Computed values

formula & space group & system & theory & remark & substitution energy [eV] \\
\hline
cubic Na$_{5}$C$_{3}$N$_{6}$ & Im-3m & oxygen incorporated on the carbon sublattice, 1-in-6 replacement & r2SCAN meta-GGA & doubtful: it includes the strain energy of another functional's geometry & 3.58 \\
khatyrkite (CuAl$_{2}$) & - & lithium incorporated on the copper sublattice, 1-in-8 replacement & rVV10 & doubtful: it includes the strain energy of another functional's geometry & 0.43 \\
tetragonal In$_{2}$Pt$_{8}$As & P4/mmm & gallium incorporated on the indium sublattice, 1-in-8 replacement & PET-MAD-S 1.6 (machine-learned potential) & - & 0.06 \\
CuPt-ordered InGaAs2 & R3m & Cd substituting for In, 1 in 7 & optB88-vdW & doubtful: it includes the strain energy of another functional's geometry & 0.71 \\
cubic perovskite barium ruthenate & Pm-3m & rubidium incorporated on the barium sublattice, 1-in-7 replacement & GGA-PBEsol & - & 3.12 \\
NbW3S8 & Pmm2 & As substituting for S (site 3 of 4), 1 in 16 & MACE-MPA-0 (machine-learned potential) & doubtful: it includes the strain energy of another functional's geometry & 1.63 \\
γ-germanium nitride & Fd-3m & indium incorporated on the germanium sublattice (4-fold site), 1-in-12 replacement & DFT-LDA & doubtful: it includes the strain energy of another functional's geometry & 2.39 \\
orthorhombic In$_{2}$Sc$_{3}$Y$_{2}$N$_{7}$ & Imm2 & lead incorporated on the indium sublattice (site 1 of 2), 1-in-4 replacement & DFT-LDA & doubtful: it includes the strain energy of another functional's geometry & 2.00 \\
orthorhombic SnSi$_{3}$CGe$_{3}$ & Pmm2 & gallium incorporated on the tin sublattice, 1-in-4 replacement & PET-MAD-S 1.6 (machine-learned potential) & - & -0.78 \\
rhombohedral InAgSSe & R3m & arsenic incorporated on the sulfur sublattice, 1-in-7 replacement & GGA-PBE & doubtful: it includes the strain energy of another functional's geometry & 1.32 \\
tetragonal Ti$_{3}$C$_{2}$F & P-4m2 & nitrogen incorporated on the carbon sublattice, 1-in-8 replacement & r2SCAN meta-GGA & - & -2.01 \\
tetragonal TiNbBa$_{2}$O$_{6}$ & P4/mmm & antimony incorporated on the titanium sublattice, 1-in-4 replacement & rSCAN & doubtful: it includes the strain energy of another functional's geometry & 6.71 \\
Ta2PdS6 & C2/m & P substituting for S (site 1 of 3), 1 in 18 & PET-OMat-S (machine-learned potential) & doubtful: it includes the strain energy of another functional's geometry & 1.70 \\
tetragonal KCsHCl & P4mm & bromine incorporated on the chlorine sublattice, 1-in-8 replacement & GGA-PBEsol & - & 0.30 \\
orthorhombic MoWO$_{6}$ & Cmcm & vanadium incorporated on the tungsten sublattice, 1-in-4 replacement & GGA-PBE & doubtful: it includes the strain energy of another functional's geometry & 1.56 \\
trigonal Ge$_{3}$Si$_{5}$ & P3m1 & boron incorporated on the silicon sublattice (site 3 of 5), 1-in-20 replacement & GGA-PBEsol & - & 0.77 \\
galena (lead sulfide) & - & tellurium incorporated on the sulfur sublattice, 1-in-16 replacement & DFT-LDA & doubtful: it includes the strain energy of another functional's geometry & 0.94 \\
rhombohedral Al$_{2}$NP & R3m & silicon incorporated on the phosphorus sublattice, 1-in-7 replacement & PET-OMAD-S (machine-learned potential) & - & 2.11 \\
PbMgSe2 & R-3m & Ag substituting for Mg, 1 in 7 & GGA-PBEsol & doubtful & 2.60 \\
trigonal VZr$_{2}$N$_{3}$ & P-3m1 & carbon incorporated on the nitrogen sublattice (next to 3 V and 3 Zr), 1-in-12 replacement & rev-vdW-DF2 & doubtful: it includes the strain energy of another functional's geometry & 1.26 \\
rhombohedral Al$_{3}$GaO$_{6}$ & R3 & silicon incorporated on the aluminum sublattice (site 1 of 3), 1-in-12 replacement & GGA-PBEsol & - & 3.92 \\
cubic AlRu$_{2}$Nb & Fm-3m & tantalum incorporated on the niobium sublattice, 1-in-8 replacement & SevenNet-l3i5 (machine-learned potential) & - & -0.39 \\
rocksalt sodium bromide & Fm-3m & lithium incorporated on the sodium sublattice, 1-in-16 replacement & PET-OMat-S+D3(BJ) (machine-learned potential) & - & 0.19 \\
Al2SbAs & P-4m2 & Ge substituting for Al, 1 in 16 & SCAN & doubtful: it includes the strain energy of another functional's geometry & 1.63 \\
Li4GeSiS6 & Cm & Zn substituting for Li (site 2 of 2), 1 in 12 & GGA-PBE & - & 1.77 \\
rhombohedral AlGaPSb & R3m & zinc incorporated on the aluminum sublattice, 1-in-7 replacement & GGA-PBE & doubtful & 0.11 \\
Pt5TlSi & P4/mmm & Pb substituting for Tl, under +2.25% of biaxial strain in the (001) plane (on the ordered crystal's own axes), 1 in 4 & revTPSS & doubtful: it includes the strain energy of another functional's geometry & -0.48 \\
HfZr2TiO8 & P2 & S substituting for O (site 2 of 4), 1 in 32 & SevenNet-l3i5 (machine-learned potential) & - & 4.25 \\
tetragonal SnPbTe$_{2}$ & P4/mmm & antimony incorporated on the tellurium sublattice (next to 2 Pb and 4 Sn), 1-in-16 replacement & PET-MAD-S 1.6 (machine-learned potential) & - & 0.80 \\
tetragonal magnesium indium sulfide & I4$_{1}$/amd & tin incorporated on the indium sublattice, 1-in-8 replacement & GGA-PBEsol & - & 0.84 \\
orthorhombic Zn$_{5}$Se$_{2}$Te$_{3}$ & F222 & iodine incorporated on the tellurium sublattice (site 1 of 2), 1-in-9 replacement & GGA-PBEsol & doubtful: it includes the strain energy of another functional's geometry & 0.98 \\
orthorhombic Sn$_{3}$GeO$_{8}$ & Immm & indium incorporated on the tin sublattice (site 2 of 2), 1-in-6 replacement & MACE-MPA-0 (machine-learned potential) & - & 1.48 \\